Computed values

Task: estimate the MACE-MPA-0 (machine-learned potential) result for tetragonal AgBGeO4 (I-4, #82).
Answer: average volume per atom 12.5 A^3/atom